Calculated properties

Compound	Symmetry	System	Functional	Result
CaNbRh2	-	(110) film, about 9 Å thick (on the ordered crystal's own axes)	rev-vdW-DF2	DOS within ~0.2 eV of E_F 0.833 states/eV per atom
Ag3SbTe4	Pmn21	silicon substituting for antimony, 1 in every 4 substituted	DFT (PBEsol)	DOS within ~0.4 eV of E_F 0.359 states/eV per atom